{"compound": "CaPt3Si", "space_group": "I4mm, no. 107", "method": "PET-OMat-S (machine-learned potential)", "bulk modulus [GPa]": 135}
{"compound": "Al3GaS4Te2", "space_group": "Cm", "method": "HISS", "theoretical smallest direct gap [eV]": 1.276}
{"compound": "NaNO2 (sodium nitrite)", "space_group": "Imm2, no. 44", "observed": "optical gap = 3.14 eV (293 K)", "method": "r²SCAN", "theoretical smallest direct gap [eV]": 2.955}
{"compound": "Cu3ZnO4", "space_group": "P-43m", "method": "PBEsol+DMFT", "largest lasting moment of a d shell in the paramagnet [μB]": 0.937, "largest instantaneous moment of a d shell [μB]": 0.973}
{"compound": "CsKPdH2", "space_group": "I4mm, no. 107", "method": "LDA", "remark": "doubtful", "mean electronic relative permittivity": 5.754, "long-wavelength refractive index (mean over directions)": 2.399}
{"compound": "ordered Hf0.5Ti0.5SiO4", "space_group": "C222, no. 21", "system": "-0.75% uniaxial strain along [010]", "method": "HSE", "theoretical band gap [eV]": 4.05}
{"compound": "HfTe", "space_group": "P-6m2, no. 187", "system": "at 8 GPa", "method": "LDA", "density of states within about 0.2 eV of the Fermi level [states/eV per atom]": 0.107}
{"compound": "Na2LiSe3", "space_group": "Cm, no. 8", "method": "GW (G0W0 from HSE06)", "theoretical band gap [eV]": 2.92}
{"compound": "NaBC", "space_group": "P6_3/mmc, no. 194", "system": "+1.5% biaxial strain in the (0001) plane", "method": "LDA", "lowest optical phonon at the zone centre (negative if imaginary) [cm⁻¹]": 161.0}
{"compound": "NbZn", "space_group": "P2_1/m, no. 11", "system": "on the lattice of MoZn", "method": "r²SCAN", "resistivity at 300 K [μΩ cm]": 23.4}
{"compound": "ordered In0.25Al0.75P0.75Sb0.25", "space_group": "P3m1, no. 156", "method": "MACE-MPA-0 (machine-learned potential)", "volume [Å³/atom]": 24.3}
{"compound": "cadmoselite (cadmium selenide)", "observed": "band gap = 1.8 eV (295 K)", "method": "TPSSh", "theoretical band gap [eV]": 1.40}
{"compound": "ordered CsK0.25Rb0.75Te", "space_group": "P-43m, no. 215", "method": "HSE", "theoretical band gap [eV]": 2.57}
{"compound": "Ca2Ge4AsP3", "space_group": "Pm", "system": "+6.75% shear strain between [010] and [001]", "method": "rev-vdW-DF2", "theoretical band gap [eV]": 0.00}
{"compound": "Y2AlSi2", "space_group": "Immm", "system": "+1% biaxial strain in the (001) plane", "method": "HSE", "remark": "without LO-TO splitting", "highest zone-center phonon [cm-1]": 361}
{"compound": "B4N2PAs", "space_group": "P3m1, no. 156", "system": "+1.5% shear strain between [11-20] and [0001]", "method": "r²SCAN", "density of states within about 0.2 eV of the Fermi level [states/eV per atom]": 0.041, "energy relative to the unstrained cell [meV/atom]": 0.983, "shear stress [GPa]": 2.270}
{"compound": "C2H3AgClN", "space_group": "P2_1/m, no. 11", "system": "at 6 GPa", "method": "HSE06+D3(BJ)", "theoretical band gap [eV]": 4.05}
{"compound": "ordered In0.2Ga0.8N", "space_group": "Imm2, no. 44", "observed": "In0.2Ga0.8N (alloy, P63mc): band gap = 2.4 eV (film, 298 K, n-type, corrected for Fermi energy using interpolated electron mass, resonant Raman scattering)", "method": "HSE", "theoretical smallest direct gap [eV]": 2.171}
{"compound": "ordered Hf0.5Ti0.5Pd3Zn2", "space_group": "I4/mmm, no. 139", "method": "HSE", "volume [Å³/atom]": 15.0}
{"compound": "LiH2N", "space_group": "P-421m", "method": "HSE06+D3(BJ)", "theoretical band gap [eV]": 5.51}
{"compound": "ordered Mg2Ta0.5Nb0.5N3", "space_group": "C2, no. 5", "method": "HSE", "theoretical band gap [eV]": 1.94}
{"compound": "Sc2O2Se", "space_group": "P-3m1", "method": "r²SCAN+rVV10", "volume [Å³/atom]": 14.2}
{"compound": "NbRuIrCo", "space_group": "Pmmm, no. 47", "method": "GGA-PBEsol", "density of states within about 0.2 eV of the Fermi level [states/eV per atom]": 0.842, "mean Fermi velocity [10⁵ m/s]": 4.121}
{"compound": "Lu2MnCo2", "space_group": "Immm", "method": "HSE", "remark": "doubtful: it relaxed to a cell whose proportions differ from the given one's by over 8%", "theoretical band gap [eV]": 0.00}
{"compound": "ordered Ta0.5Nb2.5In", "space_group": "I4/mmm, no. 139", "method": "HSE", "density of states within about 0.2 eV of the Fermi level [states/eV per atom]": 0.436}
{"compound": "Rh2Pd3", "space_group": "I4/mmm, no. 139", "system": "on the lattice of Rh2Ni3", "method": "HSE", "theoretical band gap [eV]": 0.00}
{"compound": "ordered In0.25Ga0.75P0.5Sb0.5", "space_group": "Pm, no. 6", "method": "r²SCAN", "lattice constant a [Å]": 6.808, "lattice constant b [Å]": 4.134, "lattice constant c [Å]": 7.287, "density [g/cm³]": 5.097, "mean distance to the nearest neighbour [Å]": 2.480, "β of the conventional cell [°]": 90.34}
{"compound": "Cu3Ni2", "space_group": "C2/m", "method": "SevenNet-l3i5 (machine-learned potential)", "remark": "without LO-TO splitting", "highest zone-center phonon [cm-1]": 261}
{"compound": "wurtzite AlN", "space_group": "P63mc", "observed": "band gap = 6.2 eV (2H, 300 K)", "method": "DD-RSH-CAM", "theoretical smallest direct gap [eV]": 6.391}
{"compound": "ordered Sc0.5In0.25Al0.25N", "space_group": "Cm, no. 8", "method": "PET-OMat-S (machine-learned potential)", "shear modulus (Hill average) [GPa]": 119.1, "Young's modulus (Hill average) [GPa]": 296.1, "Poisson's ratio (Hill average)": 0.243, "longitudinal speed of sound in a polycrystal [km/s]": 8.097, "transverse speed of sound in a polycrystal [km/s]": 4.717, "elastic Debye temperature [K]": 697.2}
{"compound": "Zr2VFe3", "space_group": "R-3m, no. 166", "system": "at 8 GPa", "method": "MACE-MPA-0 (machine-learned potential)", "lowest optical phonon at the zone centre (negative if imaginary) [cm⁻¹]": 130.7}
{"compound": "Cs2CaH2F2", "space_group": "I4/mmm, no. 139", "system": "at 4 GPa", "method": "optB88-vdW", "lowest optical phonon at the zone centre (negative if imaginary) [cm⁻¹]": 59.81}